First-principles data

Calculations on the Ag-Bi compound Ag5Bi [No. 155] with PBE yield a mean atomic volume of 20.0 A^3/atom.